DFT (LDA) run on GeI3K (R3m) finished: formation energy per atom = -1.1 eV atom⁻¹
PET-MAD-S 1.6 (machine-learned potential) run on CsKPdBr4 (cesium potassium palladium bromide) (Pmmm) finished: formation energy per atom = -1.5 eV atom⁻¹